compound, space group, system, method, remark, result
CaRuRhAs2, I-4m2, "(100) surface, 6.1 Å film", r²SCAN, -, electron work function 4.1 eV
CuPdHf₄, "P4/mmm, no. 123", "(110) face, t_film = 4.5 Å", HSE, -, density of states within about 0.2 eV of the Fermi energy 0.875 states/eV per atom
fcc Zr, -, "neutral monovacancy, simulation box of 27 atoms", r²SCAN, -, mean outward displacement of first-shell atoms from the defect site 0.034 Å; largest displacement of a host atom 0.259 Å
CsF2, I4/mmm, "(001) surface, 17.8 Å film", DFT-LDA, -, density of states within about 0.2 eV of the Fermi energy 0.499 states/eV per atom
Al₃InAs₂Sb₂, "P3m1, no. 156", -, GGA-PBEsol, -, calculated bandgap energy 0.0 eV
Sn₂SO₃, "R3̄m, no. 166", -, GGA-PBEsol, -, "harmonic average of the effective mass of holes over crystal directions 1.642 m0; GH 45.79 GPa; polycrystalline Young's modulus (Hill) 114.8 GPa; maximum zone-centre vibrational frequency of the computational cell 538.5 cm-1; E_mix (ref. SnS₂ and SnO₂, both Fd3̄m) -8.134 meV/atom; isotropic Poisson ratio (VRH) 0.254"
Al₅N₂PSb₂, "Imm2, no. 44", -, optB88-vdW, -, density of states within about 0.4 eV of the Fermi energy 0.208 states/eV per atom
AuRhV₃, "I4mm, no. 107", "cobalt incorporated on the rhodium sublattice, substitution level 1/5", r²SCAN, -, density of states within about 0.4 eV of the Fermi energy 0.856 states/eV per atom
Sn₂Ni₄Sr, "I4/mcm, no. 140", "(101) face, t_film = 13.7 Å", r²SCAN, -, density of states within about 0.2 eV of the Fermi energy 0.680 states/eV per atom
In₅CoYb, "P4/mmm, no. 123", "neutral missing ytterbium atom, simulation box of 28 atoms", HSE, doubtful, density of states within about 0.4 eV of the Fermi energy 0.395 states/eV per atom
Ag8Sn3, C2/m, "Al substituting for Sn (next to 11 Ag and 1 Sn), 1 in 9", HSE, -, density of states within about 0.4 eV of the Fermi energy 0.258 states/eV per atom
tetragonal TiPbO₃, -, "tantalum incorporated on the lead sublattice, substitution level 1/8", HSE, doubtful, cell spin magnetic moment 0.500 μB; maximum site-projected spin moment 0.108 μB
WLuO₄Cl, "P1̄, no. 2", "tellurium incorporated on the chlorine sublattice, substitution level 1/4", GGA-PBEsol, -, substitutional energy 3.4 eV
VNiO₄, "C2/c, no. 15", -, GGA-PBEsol, -, maximum site-projected spin moment 0.729 μB
Pt₂STe₃, -, "neutral missing sulfur atom in a sheet, relative to the pure elements, supercell of 36 atoms", MACE-MPA-0 (machine-learned potential), -, formation energy E_f 1.3 eV
InAlGaScN₄, "Pm, no. 6", -, r²SCAN, -, lattice parameter a 5.422 Å; lattice parameter b 3.325 Å; lattice parameter c 5.722 Å
BaO₆Br₂, "C2/c, no. 15", "(010) face, t_film = 8.1 Å", r²SCAN, -, CBM depth below vacuum 2.7 eV
WTa₂TiN₄, "P3m1, no. 156", "lead incorporated on the tantalum sublattice (site 1 of 2), substitution level 1/8", HSE, -, substitutional energy 7.4 eV
RhTiBaP₂, "I4̄m2, no. 119", -, PET-MAD-S 1.6 (machine-learned potential), -, elastic stiffness constant C44 32.10 GPa; isotropic Poisson ratio (VRH) 0.297; aggregate compressional wave velocity VP 4.680 km/s; polycrystalline transverse sound velocity 2.516 km/s; Debye temperature derived from elastic moduli 303.0 K
RhLiS₂, "P3̄m1, no. 164", "(101̄0) face, t_film = 6.2 Å", DFT-LDA, doubtful: it includes the strain energy of another functional's geometry, specific surface energy 1.1 J/m2
NbTa₅Li₂O₁₆, "Pc, no. 7", -, GGA-PBEsol, -, V/N 11 Å³ per atom
ZnAgMn, "P4/nmm, no. 129", "neutral manganese-on-zinc antisite defect, relative to the pure elements, supercell of 24 atoms", r²SCAN, "doubtful: the cells may be in different spin or electronic states, so their differences needn't come from the stated change", formation energy E_f -3.2 eV
Sc₃CAs, "Cmcm, no. 63", "(100) face, t_film = 3.5 Å", r2SCAN+SOC, -, electron work function 3.0 eV
GaInYN₃, -, "slab cut parallel to the (100) plane, film thickness ~11 Å, plane indexed on the ordered lattice", HSE, -, E_vac − E_VBM 6.4 eV